Q: What does PBEsol on r2SCAN+rVV10 geometries give for a polar Pca2_1 Hf0.5Zr0.5O2(111) slab between the (0001) faces of two ruthenium electrodes shorted together (6 cation planes thick, ordered alloy, hcp Ru strained to fit the film, abrupt single-domain model, polarization counted from cubic fluorite, with Al in place of all the outermost cations and 1/2 O removed for each outermost cation at its top interface) (remark: not checked against measurements; such voltages were far off in lab checks, mostly with the wrong sign)?
A: The (φ_n^top − φ_n^bottom)/e at zero displacement field is 0.00 V.